Computed values

| crystal | theory | remark | diffusion barrier of the Si_CuV_Cu pair along [001] [eV] | diffusion barrier of the Si_CuV_Cu pair along [1-20] [eV] | silicon interstitial or interstitialcy migration barrier in the [001] direction [eV] | silicon interstitial or interstitialcy migration barrier in the [1-20] direction [eV] |
|---|---|---|---|---|---|---|
| Si diffusion along the Σ5(210)[001] STGB in fcc Cu | DFT-r2SCAN | this method missed its lab check | 0.65 | 0.72 | 0.66 | 1.16 |